First-principles data

When Co0.5Fe0.39B0.11 metallic glass is calculated with r²SCAN (remark: a learned potential made the glass), the volumetric mass density is 8.078 g/cm3, the average coordination number Z is 12.45, the average distance between bonded atoms is 2.488 angstrom and the formation energy is 0.039 eV atom⁻¹.

We ran r2SCAN+rVV10 on a-Sb0.42Se0.35Te0.23 (remark: a learned potential made the glass) and found that its density d is 5.52 g/cm3.

When amorphous Si93N7 at 2.479 g/cm³ is calculated with r2SCAN+rVV10 (remark: a learned potential made the glass), the κ_min (Cahill-Pohl, 300 K) is 1.1 W/(m K), the high-temperature limit of the Cahill-Pohl minimum thermal conductivity is 1.4 W/(m K), the longitudinal acoustic velocity is 8.03 km s⁻¹ and the shear-wave velocity VS is 4.51 km s⁻¹.

We ran r2SCAN+rVV10 on amorphous Zn55In37Sn8 oxide (remark: a learned potential made the glass) and found that its density d is 6.19 g/cm3.

We ran r²SCAN on Cu-Hf metallic glass (10 at.% Hf, balance Cu) (remark: a learned potential made the glass; some cells are partly ordered; this method failed its lab check) and found that its total thermal conductivity at 600 K is 17.1 W/(m K).

When a-Si0.73Al0.17Ge0.1O1.92 is calculated with r2SCAN+rVV10 (remark: a learned potential made the glass; the cells have voids), the harmonic specific heat at 500 K is 0.918 J/(g K) and the harmonic specific heat at 600 K is 0.977 J/(g K).

We ran r2SCAN+rVV10 on amorphous Ge47Se28Te25 (remark: a learned potential made the glass; this method failed its lab check; its conductivities tend to be low) and found that its harmonic (Allen-Feldman) thermal conductivity at 100 K is 0.165 W/(m K), its harmonic (Allen-Feldman) thermal conductivity at 150 K is 0.174 W/(m K), its harmonic (Allen-Feldman) thermal conductivity at 200 K is 0.178 W/(m K), its harmonic (Allen-Feldman) thermal conductivity at 250 K is 0.180 W/(m K), its harmonic (Allen-Feldman) thermal conductivity at 400 K is 0.183 W/(m K) and its harmonic (Allen-Feldman) thermal conductivity at 500 K is 0.183 W/(m K).

We ran r²SCAN on amorphous Hf50Ti32La18 oxide (remark: a learned potential made the glass) and found that its total dielectric constant (electronic + ionic) is 23.300.